Simulation summary

DFT-r2SCAN gives Ge on Ir's site at the top of the slip by 1/6[11-2] on (111) in Ir (space group Fm-3m) (remark: not checked against measurements) a segregation energy at the site closest to the fault plane (negative = bound) of -0.254 eV and a change in fault energy per 1% of sites, estimated for a dilute random solid solution of -15.4 mJ/m². DFT-r2SCAN predicts that an excess Mg atom in non-crystalline SiO2 (E_F halfway between the valence and conduction band edges) (remark: not checked against measurements; a learned potential made the glass) has an equilibrium charge state of 2 e. RPBE//rev-vdW-DF2 predicts that *MoOF → *MoF + *O on Mo(110) predosed with nitrogen to 7.1 atoms nm⁻² (1.12 nm² of surface per periodic cell) (remark: this method puts whole depositions too far uphill; the layer rearranges into a higher form than its reference, and a lower one may exist) has a reaction energy with each species adsorbed separately of -0.70 eV. HSE06 (partly with r2SCAN force constants) + T-matrix and Boltzmann transport predicts that H(C) in C (space group Fd-3m) (q = 0, 1 unpaired e⁻, off-site H, n_def = 1 × 10²⁰ cm⁻³) (remark: the same calculation in r2SCAN missed its lab check; leaves out scattering by the defect's spin or reorientation; from a small supercell, whose images affect the defect strongly) has a mean phonon-defect scattering rate at 4 THz (force-constant perturbation only) of 0.59 ns⁻¹, a mean phonon-defect scattering rate at 6 THz (force-constant perturbation only) of 3.9 ns⁻¹, a mean phonon-defect scattering rate at 8 THz (force-constant perturbation only) of 38 ns⁻¹, a mean phonon-defect scattering rate at 12 THz (force-constant perturbation only) of 110 ns⁻¹, a mean phonon-defect scattering rate at 16 THz (force-constant perturbation only) of 160 ns⁻¹ and a mean phonon-defect scattering rate at 24 THz (force-constant perturbation only) of 110 ns⁻¹. r2SCAN+rVV10 predicts that the reaction Ga* + CO(g) → Ga(CO)* at a top Ga atom (originally bonded to 3 F and 2 O) on fluorinated β-Ga2O3(010), with 11.6 F per nm² (1.37 nm² cell) (remark: not checked against measurements; the surface is metastable, as it has a lower form) has a reaction energy of the ligand's uptake of -0.84 eV. DFT (LDA) predicts that GaN (wurtzite), Zn content 16.7% and Si content 16.7% of cation sites (zero stress, single Ga32Zn8Si8N48 SQS, monodomain state) (remark: not checked against measurements) has an elastic stiffness constant C11 of 359 GPa, an elastic stiffness constant C12 of 138 GPa, an elastic stiffness constant C13 of 105 GPa, an elastic stiffness constant C33 of 402 GPa and an elastic stiffness constant C44 of 94 GPa. DFT-r2SCAN gives interstitial P in Au (space group Fm-3m) (remark: not checked against measurements; may not be converged with the cell's size) a site energy of P relative to its most favourable site, E_f − E_f,min of 0.72 eV. B3LYP-D4/C-PCM predicts that the second transition state in the aqueous cleavage of the Si-O bond of Si(OH)-O at a corner of the cage Si4O6, whose other corners bear H (a cluster model of SiO2) by HF2⁻ (3 further explicit waters, etchant at 1 mol/L, associative path; at this point: Si-O breaks) has a Si-O bond distance (bond to the leaving group) of 2.254 Å and a modulus of the imaginary frequency ω_i of 186 1/cm. PBE0-D3(BJ) predicts that gaseous V(tBu)Cl3 has a dipole moment of 4.50 D, an energy of the highest-lying occupied molecular orbital of -7.36 eV, a theoretical ΔE_HOMO-LUMO of 3.84 eV, a zero-point vibrational correction of 326.9 kJ/mol, a S°_298 of 462 J/(mol K) and a harmonic wavenumber of the most intense infrared absorption of 471 1/cm. LAK on r2SCAN geometries gives an O atom (bonded to 3 In and 1 Ga; 2.88 Å from the defect) at an O vacancy (charge 0; the missing O was bonded to 1 In and 2 Ga; nearest metals Ga at 1.6 Å, Ga at 1.9 Å, In at 2.0 Å, Ga at 3.2 Å and In at 3.2 Å) in amorphous In-Ga oxide (In:Ga = 3:1) (remark: such values missed their lab check; a learned potential made the glass; the sign means little, as η is near 1) a ¹⁷O quadrupole coupling C_Q (eQV_zz/h) of 2.27 MHz. HSE06-D3(BJ)//r2SCAN+rVV10 predicts that the reaction Y-O-H* + Hf(NMe2)4 → Y-O-Hf(NMe2)3* + HNMe2 (next cycle's ligand exchange; following O-H* + YCp3 → O-Y(C5H5)2* + CpH and then O-Y(C5H5)2* + H2O → O-Y(C5H5)(OH)* + CpH and then O-Y(C5H5)(OH)* + H2O → O-Y(OH)2* + CpH; the grafted Y is bonded to three O and one OH of the surface) on alpha-cristobalite SiO2 (101) surface, single silanol coverage 4.9 /nm² (cell cross-section 1.63 nm² parallel to the surface) (remark: r2SCAN+rVV10 missed its lab check on barriers; a barrierless path may exist; a lower path may exist; a surface group had already gained or lost an atom, unlike in the equation; includes a rearrangement after desorption; the reference surface relaxed to a lower form; the starting fragment isn't quite the equation's) has an E_a,overall incl. desorption (largest energy increase from any state to a later one) of 0.25 eV. PBE0-D3(BJ)//ωB97X-D3(BJ) predicts that the gas-phase ion-pair formation e⁻ + Ta(O)Me3 → TaMe3⁺ + O⁻ + e⁻ (remark: not checked against measurements) has a thermochemical onset at 0 K of 13.22 eV. DFT-r2SCAN predicts that B-doped Rh Σ5 (310)[001] symmetric tilt grain boundary (fcc) (preferred interstitial site, areal solute density 1/0.91 nm⁻²) (remark: this method missed its lab check) has a ΔE_seg from a bulk Rh interstitial site (negative = attractive) of -1.08 eV. rev-vdW-DF2 predicts that CH3C(CH2)NCCHN/CoAl(110) with mixed Al/Co termination has a maximum C-C bond length within the adsorbate of 1.51 Å and a longest intra-adsorbate C-N bond length of 1.41 Å. RPBE ΔSCF on r2SCAN+rVV10 geometries predicts that an N atom (bonded to 2 C and Si, and to Si of the surface) of intact adsorbed SiH(NMe2)3 on bare, unpassivated NiSi(010) (space group No. 62, Pnma setting, b shortest) (coverage 0.89 × 10¹⁴ cm⁻²) (remark: not checked against measurements; the thin slab distorts; the surface is metastable, as it has a lower form; at best metastable, as a reacted form is lower) has a N 1s core-level shift relative to N bonded to 2 C and Si in gas-phase SiH(NMe2)3, with the work function of the adsorbate-free surface added of 0.62 eV. PBEsol ΔSCF on r2SCAN+rVV10 geometries predicts that a Si atom (bonded to H and 3 N) of intact adsorbed SiH(NMe2)3 on clean (110) surface of NiAl (coverage 1.08 × 10¹⁴ cm⁻²) (remark: not checked against measurements; at best metastable, as a reacted form is lower; the hole is probably overscreened in this small cell) has a core-level Si 2p3/2 binding-energy shift (relative to Si bonded to H and 3 N in gaseous SiH(NMe2)3, after adding the adsorbate-free surface's work function) of 0.78 eV. PBEsol + defect scattering theory gives Cl(Ni) in Ni5Al3 (space group Cmmm) (2a Wyckoff site of Ni, a shorter than b) (remark: not checked against measurements) an average residual resistivity per at.% over crystal directions, dilute limit of 40.7 μΩ cm per at.%. PBE0-D3(BJ)/SMD//B3LYP-D4 gives the aqueous oxidation of the Si-H bond of Si(SiH3)3-H (a cluster model of silicon) by H2O2 with F⁻ (3 extra explicit H2O, preassociated etchant at 1 mol/L, multistep oxidation) (remark: this method missed its lab check) a Gibbs free energy of activation ΔG‡ at 25 °C for the greatest climb from the reactants or any previously reached minimum of 114.2 kJ/mol and a log10 of the Eyring rate constant per bond (s⁻¹) at 25 °C and 1 M preassociated etchant of -7.2. DFT-PBEsol predicts that perovskite SrTiO3 with 1 Hf for Ti in 4 formula units ((110) film at -2% biaxial strain, space group P1, pseudocubic axes a ≤ b, single domain at 0 K and fixed strain) (remark: the same calculation in r2SCAN+rVV10 missed its lab check; for one orientation of the dopants; the cell is polar, so this may be a frozen ferroelectric's response; omits the quantum motion that keeps real SrTiO3 non-polar) has an average total (electronic + ionic) dielectric constant of 144, an out-of-plane static κ of 64.7, an ε_s along a of 86.4, a static permittivity ε_b of 82.2 and a static k value in the c direction of 264. DFT-r2SCAN gives the (Sn(In) + Zn(Ga)) complex in InGaZnO4 (space group P2/m) (Ga and Zn ordered in rows, charge 0, on the In site with 6 O at 2.17 to 2.23 Å, atom: Sn with 6 O at 2.08 to 2.13 Å, part of the defect) a QTAIM atomic charge of Sn in the ground state of 2.48 e. r2SCAN ΔSCF on r2SCAN+rVV10 geometries predicts that a C atom (bonded to 3 H and C; one of 3 alike) of intact adsorbed (2,4-dimethylpentadienyl)(ethylcyclopentadienyl)ruthenium on (2×2)-O_hcp/Ru(0001) at θ_O = 0.25 (coverage 0.99 × 10¹⁴ cm⁻²) (remark: not checked against measurements) has an initial-state part of the C 1s shift (relative to C bonded to 3 H and C in gaseous Ru(EtCp)(dmpd), 1.51 Å from its heavy neighbour, after adding the adsorbate-free surface's work function) of 1.48 eV. DFT-r2SCAN gives single hydrogen atom at an oxygen vacancy site in amorphous In-Ga-Zn oxide, cation ratio In:Ga:Zn = 5:1:6 (20 sampled electron trap sites, E_F at the CBM) (remark: a learned potential made the glass; not checked against measurements) a fraction of sites with thermodynamically stable charge state +1 of 100 %. r2SCAN+rVV10 predicts that a tetragonal P4mm KNbO3(001) slab between two Ni-terminated NiAl(001) contacts held at the same potential (17 cation layers, KO-terminated, CsCl-type NiAl strained to match the film, abrupt interfaces, single domain) (remark: this method missed its lab check; a band edge is near the Fermi level in r2SCAN+rVV10, so carriers may spill into the film; includes any change in the interface's bonding) has an electron barrier change ΔΦ_n upon polarization switching (away from the electrode minus toward it) of 0.89 eV, a thick-film-scaled change in the interfacial barrier E_C − E_F on ferroelectric switching (P away from minus toward the electrode) of 1.38 eV and an effective screening length λ of 0.161 Å. r2SCAN+rVV10 predicts that the reaction OH(surface) + HCl(g) → Cl(surface) + H2O(g) on Si0.5Ge0.5(100), with OH on each dimer's Si and H on its Ge, on alternate sides of the row, after replacing 0.8 OH per nm² by Cl (simulation cell with a 1.23 nm² cross-section parallel to the surface) (remark: this method missed its lab check on metals; one random arrangement of the alloy) has a mean reaction energy between zero coverage and this coverage of -0.24 eV.